crystal & symmetry & case & functional & density of electronic states g(E) within roughly 0.2 eV on either side of the Fermi level [states/eV per atom] \\
\hline
MoReS2Te2 & Imm2 & (110) surface, 5.0 Å film & vdW-DF-cx & 0.348 \\
TiMoReS6 & Cm & 2D sheet, 1-layer & DFT (LDA) & 0.229 \\
CoPdP & P4/nmm & - & DFT-PBEsol & 0.252 \\
Nb6Cr7(10-11) slab & R-3m & 8.3 Å slab & DFT-r2SCAN & 1.098 \\
Ni2Se3 & R-3c & - & DFT (LDA) & 0.583 \\
Sc4Ru3Ga(10-10) slab & R-3m & 6.5 Å slab & DFT-PBEsol & 0.673 \\
SrZn2Ge2 & P4/nmm & - & DFT (LDA) & 0.261 \\
Ca4Sn2N(0 0 1) slab & I4_1/amd & 14.3 Å slab & DFT (LDA) & 0.718 \\